Calculated properties

## orthorhombic NbCoNiSi<sub>2</sub> [F222]
LDA (VWN) results
remark: doubtful: it includes the strain energy of another functional's geometry
energy of mixing from NbNi2Si2 and NbCo2Si2 in the I4/mmm structure: 14.11 meV/atom

## orthorhombic Nb<sub>2</sub>CoNi<sub>3</sub>Si<sub>4</sub> [C222]
DFT-PBEsol results
energy of mixing from NbNi2Si2 and NbCo2Si2 in the I4/mmm structure: 8.026 meV/atom
Poisson's ratio (Hill average): 0.305
longitudinal speed of sound in a polycrystal: 6.930 km/s
transverse speed of sound in a polycrystal: 3.667 km/s
elastic Debye temperature: 524.1 K